Calculated properties

Within GGA-PBEsol, CuZnAs in F-43m, No. 216 is found to have a compression modulus of 104 GPa.